Formula  Symmetry  Method  Transverse speed of sound in a polycrystal [km/s]  Elastic Debye temperature [K]
Ta<sub>3</sub>VC<sub>4</sub>  Pm-3m, cubic  PET-MAD-S 1.6 (machine-learned potential)  3.495  524.9